First-principles data

interstitial C defect in the near-interface region of a SiO₂/4H-SiC(11-20) stack, 6.4 Å into the 4H-SiC from interface 1, bonded to 1 C + 2 Si at charge +2, bonded to 1 C + 3 Si at charge -2
functional: DFT-HSE06
remark: one site in one model; this method missed its lab check
defect level (+1/0) above EV of a-SiO₂: 3.99 eV
(+1/0) charge transition level below the CBM of amorphous SiO₂: 3.48 eV
position of the 0/-1 charge transition level relative to the valence-band maximum of 4H-SiC: 2.40 eV
0/-1 transition level below the CBM of 4H-SiC: 0.73 eV
defect level (0/-1) above EV of a-SiO₂: 4.78 eV
(0/-1) charge transition level below the CBM of amorphous SiO₂: 2.69 eV